| crystal | space group | system | theory | remark | result | lab value |
|---|---|---|---|---|---|---|
| ordered Zr0.5Ti0.5NI | Pmm2, no. 25 | Se_I (3-fold site), 1 in 8 | DFT-LDA | doubtful: it includes the strain energy of another functional's geometry | substitution energy 1.86 eV | - |
| GaAl3As4 | R3m | (11-20) surface, 10.0 Å film | PBE+D3 | - | CBM depth below vacuum 4.34 eV | - |
| zinc-blende ZnTe | - | (110) facet, 4.2 Å film | hybrid DFT (HSE06) | - | CBM depth below vacuum 2.46 eV | ZnTe (cubic, F-43m): electron affinity 3.53 eV (298 K) |
| AgPt | P4/mmm, no. 123 | - | DFT (r2SCAN) | doubtful | density of states within about 0.4 eV of the Fermi energy 0.563 states/eV per atom | - |
| LuOs2Si2 | I4/mmm, no. 139 | (100) facet, 8.2 Å film | DFT (PBE) | doubtful: it includes the strain energy of another functional's geometry | surface energy σ 2.45 J/m² | - |
| ordered In0.5Ga0.5Sb | P3m1, no. 156 | (11-20) facet, 6.7 Å film | DFT (PBE) | doubtful: it includes the strain energy of another functional's geometry | surface energy σ 0.32 J/m² | - |
| TiSn3S7Se | - | 2D sheet | revPBE | - | CBM depth below vacuum 5.80 eV | - |
| Suzuki phase Na6MnCl8 | - | V_Na⁰, 30-atom cell, from the pure elements | PET-OMat-S (machine-learned potential) | - | defect formation energy 3.28 eV | - |
| LuZr | Cm, no. 8 | (010) facet, 6.6 Å film | DFT (PBEsol) | - | WF 3.07 eV | - |
| TaNbW2S7O | Cm, no. 8 | - | DFT (r2SCAN) | doubtful: the cell and its end members may not have kept one structure | formation energy referenced to the Cmm2 phases of TaNbW2O8 and TaNbW2S8 49.42 meV per atom | - |
| GaTeCl | Pnnm, no. 58 | 2D sheet, 2 layers | PBEsol+D3(BJ) | - | CBM depth below vacuum 4.04 eV | - |
| ordered Sn0.5Ge0.5Te | C2/m, no. 12 | (11-20) facet, 6.5 Å film | DFT-LDA | doubtful: the cells may differ in a second way, such as a distortion that only some of them made, so their differences needn't come from the stated change | WF 4.63 eV | - |
| Pb3CdSe2Te2 | R-3m, no. 166 | Se_Pb⁰ (next to 6 Se), 32-atom cell | PBE0 | - | calculated largest gap near EF 1.449 eV; calculated E_LUMO − E_HOMO 1.449 eV | - |
| Ca2In | Pnma, no. 62 | (010) facet, 5.3 Å film | DFT (r2SCAN) | - | WF 2.80 eV | - |
| ordered Hf0.25Ti0.75N | C2/m, no. 12 | - | DFT (PBEsol) | - | density of states within about 0.4 eV of the Fermi energy 0.401 states/eV per atom | - |
| α-ThSiO4 | - | (110) facet, 12.6 Å film | DFT (r2SCAN) | - | IP 7.29 eV | - |
| SiGe5 | I-4m2, no. 119 | Ge_Si⁰, 30-atom cell, Ge-rich | TPSS | doubtful: it includes the strain energy of another functional's geometry | defect formation energy 0.07 eV | - |
| In2B | Pnnm | (001) surface, 7.6 Å film | PET-OMat-S (machine-learned potential) | - | surface energy σ 0.57 J/m² | - |
| Be4La2YScO10 | P1 | - | DFT-LDA | doubtful | CBM effective mass 2.63 m_0 | - |
| rhombohedral AlF3 | - | V_Al⁰, 32-atom cell | HSE06@PBE | - | calculated largest gap near EF 8.623 eV; calculated E_LUMO − E_HOMO 0.702 eV; total spin moment per cell 3 μB; highest spin magnetic moment among all atomic sites 0.335 μB | undoped AlF3 (R-3c): band gap 11.0 eV (approximate value) |
| CaZrPt6B | P4mm, no. 99 | V_B⁰, 36-atom cell, from the pure elements | DFT (PBEsol) | - | defect formation energy 1.24 eV | - |
| TaVSe8 | P422 | - | DFT-LDA | - | density of states within about 0.4 eV of the Fermi energy 0.310 states/eV per atom | - |
| HfTiV2O8 | Cmm2 | neutral Ti-on-V antisite (site 1 of 2), 24-atom cell | DFT (PBEsol) | - | density of states within about 0.4 eV of the Fermi energy 0.331 states/eV per atom; spin polarization near the Fermi level 88.45 %; total spin moment per cell 2.998 μB; highest spin magnetic moment among all atomic sites 1.045 μB | - |
| PbSnSTe | R3m, no. 160 | (11-20) facet, 8.6 Å film | DFT (PBEsol) | - | ⟨dNN⟩ 2.744 angstrom; height difference between the highest and lowest nuclei in the film 6.628 angstrom; minimum nearest-neighbour distance 2.624 angstrom | - |
| 2H-CuAlO2 | P6_3/mmc, no. 194 | (11-20) facet, 7.1 Å film | RPBE | doubtful: it includes the strain energy of another functional's geometry | surface energy σ 1.08 J/m² | - |
| TiNb2MoSi8 | C222, no. 21 | V_Si⁰ (next to 1 Mo, 2 Nb, 9 Si and 2 Ti), 24-atom cell, from the pure elements | AM05 | doubtful: it includes the strain energy of another functional's geometry | defect formation energy 2.28 eV | - |
| CSi3 | P3m1, no. 156 | P_C (site 1 of 2), 1 in 8 | SCAN | doubtful: it includes the strain energy of another functional's geometry | substitution energy -0.35 eV | - |
| PtCu4 | R-3m | - | DFT (PBEsol) | - | volume per atom 12.3 A^3/atom | - |
| Ga5AlN6 | P31m | C substituting for N (site 1 of 3), 5.56% C | DFT (PBE) | doubtful: the moment doesn't fit the electron count, so bands are partly filled on this k-mesh | total spin moment per cell 0.835 μB; highest spin magnetic moment among all atomic sites 0.168 μB | - |
| rutile VO2 | P4_2/mnm, no. 136 | (100) facet, 4.6 Å film | PBE+U | doubtful | density of states within about 0.2 eV of the Fermi energy 0.792 states/eV per atom | - |
| InGaAsSb | P3m1 | Al substituting for In (next to 1 As and 3 Sb), 1 in 8 | DFT (PBE) | - | density of states within about 0.4 eV of the Fermi energy 0.070 states/eV per atom | - |
| ordered W0.5Mo0.5Se2 | C2/m, no. 12 | 2D sheet, 2 layers | PET-OMAD-S+D3(BJ) (machine-learned potential) | - | energy of cleavage 0.92 J/m² | - |